Simulation summary

Q: What does GFN1-xTB (tight binding) give for RuW7 (Im-3m) (-0.8% [111] uniaxial strain)?
A: The mean atomic volume is 16.8 Å3/atom.

Q: What does DFT (r2SCAN) give for ordered In0.75Ga0.25As (R3m) (+1.6% isotropic strain within the (0001) plane)?
A: The energy relative to the unstrained structure is 5.241 meV/atom and the avg. in-plane stress (+ = tension) is 1.896 GPa.

Task: estimate the DFT (r2SCAN) result for PtGe3Se3Te (P4/mmm) (+2% [110] uniaxial strain).
Answer: a-axis lattice constant 5.616 Å, unit-cell parameter c 5.496 Å, mass density 7.451 g/cm³, average nearest-neighbour interatomic distance 2.748 Å, distance from platinum to the closest atom in its first coordination shell 2.748 Å and maximum distance from Pt to its first-shell neighbors 2.808 Å

Task: estimate the DFT (LDA) result for CrMoN2 (P-3m1) (ordering with P-3m1 symmetry, 25% of pairs unlike) (remark: doubtful: the cells may differ in a second way, such as a distortion that only some of them made, so their differences needn't come from the stated change).
Answer: density of states within about 0.4 eV of the Fermi energy 0.650 states/eV per atom and E − E(Cc ordering) -16.50 meV/atom